Li5MgSbTe2 [P-3m1], (10-12) surface | r²SCAN+rVV10 | γ_surf 0.4 J/m²
K3AsTeS3 [Pnma], (001) surface | r²SCAN | γ_surf 0.2 J/m²
V3Mn3C [Fd-3m], (111) surface | PBEsol | γ_surf 3.0 J/m²
BiMoO3 [R3c], (0001) surface | r²SCAN+rVV10 | γ_surf 1.1 J/m²
V3Tc3MnRu [R3m], (10-17) surface | r²SCAN+rVV10 | γ_surf 3.4 J/m²
Sr2ReO4 [I4/mmm], (001) surface | r²SCAN | γ_surf 0.8 J/m²
WRe3 [P42/mmc], (112) surface | r²SCAN | γ_surf 3.3 J/m²
W2MnB4 [Immm], (015) surface | PBEsol | γ_surf 2.2 J/m²
Li2CdSnGe [Imma], (101) surface | r²SCAN | γ_surf 0.6 J/m²
LaCoSi2 [R-3m], (10-17) surface, nonmagnetic calculation | r²SCAN | γ_surf 1.5 J/m²
CdGa2Sb2Te [Imm2], (100) surface | r²SCAN | γ_surf 0.5 J/m²
CoRu [P63/mmc], (10-10) surface | r²SCAN | γ_surf 2.4 J/m²
Cs5Ge2TeS6 [P-1], (11-1) surface | r²SCAN | γ_surf 0.1 J/m²
V9TlSn2 [P-3c1], (0001) surface | r²SCAN | γ_surf 2.1 J/m²
Mo2MnB2 [P4/mbm], (221) surface | r²SCAN+rVV10 | γ_surf 3.6 J/m²
CdSbAs [I212121], (110) surface | r²SCAN+rVV10 | γ_surf 0.6 J/m²